Simulation summary

At the HSE06 on r²SCAN geometries level, an O atom (bonded to 2 In, 1 Ga and 1 Zn; 2.87 Å from the defect) at an O vacancy holding one H (charge +1; as H on metal; the missing O was bonded to 3 In and 1 Ga; nearest metals In at 2.2 Å, Ga at 2.3 Å, In at 2.3 Å, In at 2.7 Å and Ga at 3.6 Å) in amorphous InGaZnO4 (remark: such values missed their lab check; a learned potential made the glass) shows a nuclear quadrupole coupling constant C_Q of ¹⁷O of 4.46 MHz.